crystal, case, theory, remark, result
p(2×2) buckled-dimer reconstruction of clean Si(100), "band of the rock of CH3 bonded to N (mixed with the rock of CH3 bonded to C; the lower in wavenumber of 2 such; 7 modes per cell) at the reacting site after the step Hf(NEtMe)4 → Hf(NEtMe)3* + NEtMe*, 1.2 nm² cell", PBEsol, not checked against measurements; the product may have lower forms, out-of-plane IR intensity per cell 5.8 km/mol
hexagonal GeO2, "hafnium substituting for germanium paired with silicon substituting for germanium (Hf_Ge–Si_Ge), charge +1, spin 1/2, about C1 symmetry, nucleus: O with 1 Ge at 1.74 Å and 1 Hf at 1.91 Å, 3.1 Å from the atom with the most spin", DD-PBE0 on HSE06 geometries, "HSE06, which gave the structure, may spread the hole too far", isotropic part of the ¹⁷O hyperfine tensor -5.17 MHz; anisotropic part b of the ¹⁷O hyperfine interaction (A∥ = a_iso + 2b) -6.27 MHz; CQ(¹⁷O) -4.59 MHz; spin-up minus spin-down electron count in the atom's Voronoi cell 0.036 electrons
gaseous HfCl4(SMe2), name: tetrachloro(dimethyl sulfide)hafnium, binary-encounter-Bethe (BEB) theory on G0W0 levels//ωB97X-D3(BJ), not checked against measurements, total electron-impact ionization cross section at the peak 27.7 Å²; electron energy E_max at peak ionization cross section 68 eV
amorphous In-Ga-Zn oxide (In:Ga:Zn = 5:1:6), "O atom (neighbours Zn at 2.00 Å (which has 4 O), In at 2.09 Å (4 O), Zn at 2.11 Å (4 O), In at 2.30 Å (6 O); 2.69 Å from the defect) at an O vacancy (charge +2; the missing O was bonded to 2 In and 2 Zn; nearest metals Zn at 2.1 Å, In at 2.2 Å, In at 2.3 Å, Zn at 2.4 Å and Zn at 3.2 Å), 1 eV broadening, energy scale calibrated to ZnO's measured peak", r²SCAN with half a core hole, not checked against measurements; a learned potential made the glass, X-ray absorption cross section at the single peak of the oxygen K edge 1.30 Mb
amorphous In-Zn oxide (In:Zn = 1:5), "O atom (bonded to 2 In and 2 Zn; 2.89 Å from the defect) at an O vacancy holding two H (charge +2; as one H on metal and a hydroxyl; the missing O was bonded to 2 In and 2 Zn; nearest metals Zn at 1.8 Å, In at 2.4 Å, In at 2.4 Å, Zn at 2.8 Å and Zn at 3.6 Å)", r2SCAN, "not checked against measurements; a learned potential made the glass; without the cell's charged background, about 0.2 eV higher per unit of positive charge; with the core hole its sign may differ", initial-state O 1s core-level binding energy shift relative to the O average in the defect-free film 0.82 eV; change in the atom's initial-state O 1s binding energy on introducing the defect 0.17 eV
"isolated Ti_ad on Al(111) (biaxial tension, ε = 1.5%)", -, r²SCAN+rVV10, this method missed its lab check on metal adatoms, "adatom adsorption energy E_ads (gas-phase atom as zero, negative if bound) -2.945 eV"
TaBr5* + Si* → TaBr4* + SiBr* on Si-terminated TaSi2(10-12) with a Si precoverage of 11.8 per nm², 1.53 nm² cell, r²SCAN+rVV10//rev-vdW-DF2, the same calculation in rev-vdW-DF2 missed its lab check on clean surfaces' barriers; the surface itself rearranges, barrier height from the separately adsorbed reactants 0.83 eV
a-InZnO (In:Zn = 1:1), "In atom (bonded to 5 O; to 6 O without the defect; 2.79 Å from the defect) at an O vacancy holding one H (charge +1; as H on metal; the missing O was bonded to 3 In and 1 Zn; nearest metals Zn at 1.8 Å, In at 2.2 Å, In at 2.3 Å, In at 2.8 Å and In at 2.9 Å)", LAK on r²SCAN geometries, "such values missed their lab check, which had only other elements; a learned potential made the glass", ¹¹⁵In quadrupolar coupling constant C_Q 172 MHz